Calculated properties

hydroxylated (101) face of α-cristobalite SiO2 with 4.9 OH nm⁻² present as single silanols, band of the O-H stretch of weakly hydrogen-bonded OH bonded to Si (the higher in wavenumber of 2 such; 3 modes per cell) at the reacting site before the step O-H* + HfCl4 → O-HfCl3* + HCl, in-plane cell area of 1.6 nm²; PBEsol (remark: such values missed their lab check in r2SCAN+rVV10); harmonic wavenumber (intensity-weighted mean): 3588 cm-1
amorphous InGaZnO4 with 6.9 OH per nm², band of the bend of OH bonded to Ga and Mo (one mode per cell) at the reacting site before the step O-H* + O-MoO2Cl* → (O)2MoO2* + HCl (earlier: MoO2Cl2 binds at O-H and loses Cl as HCl), 1.2 nm² cell; r2SCAN+rVV10 (remark: such values missed their lab check in r2SCAN+rVV10; one small patch, and a learned potential made the glass); harmonic wavenumber: 903 cm-1; harmonic wavenumber with D in place of H: 693 cm-1
hexagonal La2O3 [P-3m1], Si on La's site, charge +1, nearly C3v symmetry, local vibrational mode: the 2nd highest of 3, mostly of atoms other than the defect's Si; PBEsol at r2SCAN's lattice (remark: its lab check passed, but had no case like this); harmonic wavenumber: 774 cm-1
AlN(10-10), with one NH2 on each top Al and one H on each top N, band of the Hf-N stretch of NH bonded to Al and Hf (one mode per cell) at the reacting site after the step N-H* + N-Hf(NH2)3* → (N)2Hf(NH2)2* + NH3 (earlier: HfCl4 binds at N-H and loses Cl as HCl, then NH3 replaces the grafted group's Cl with NH2, releasing HCl (three times)), 0.9 nm² cell; rev-vdW-DF2 (remark: the product may have lower forms; less sure, as it couples to atoms that were held); harmonic wavenumber: 558 cm-1